Crystal	Theory	Distance to the nearest Co atom (at its lowest site) [Å]	Height above the clean surface's outermost atom (at its lowest site) [Å]	Bader charge (at its lowest site) [e]	Magnitude of its Hirshfeld spin moment (at its lowest site) [μB]	Energy in the hcp hollow less that in the fcc hollow [eV]
isolated Pt adatom on Co(0001) under 1.5% biaxial tensile strain	RPBE	2.43	1.92	-0.52	0.62	-0.134